## In2GaTe3 (space group I4/mmm)
DFT-r2SCAN results
V/N: 28.8 Å^3/atom

## Np3Se4 (space group I-43d)
DFT (LDA) results
N(E) within ~0.4 eV of EF: 2.705 states/eV per atom
electron spin polarization in an energy window around EF: 92.10 %
max. atomic spin moment ms: 3.754 μB

## HgMgS2 (space group Pna21), (100) facet, 14.2 Å thick
DFT-PBEsol results
E_vac − E_CBM: 4.50 eV

## Nb3HfC4 (space group Cmmm), Nb-site Ti (site 1 of 2), 1 out of 12
DFT-PBEsol results
N(E) within ~0.4 eV of EF: 0.326 states/eV per atom

## Ga4AlNP4 (space group Cm)
DFT-r2SCAN results
avg. NN distance (Ga): 2.195 angstrom
avg. NN distance (Al): 1.894 angstrom

## HgZn2Se2Te (space group P3m1)
r²SCAN0 results
calculated largest Eg near the Fermi energy: 1.811 eV
calculated energy of the lowest unoccupied state relative to the highest occupied state: 1.811 eV

## NaSO2Br (space group P21/m), (010) facet, 5.5 Å thick
DFT (LDA) results
E_vac − E_CBM: 4.83 eV

## CuBa2O3 (space group Immm)
DFT-PBEsol results
N(E) within ~0.4 eV of EF: 0.123 states/eV per atom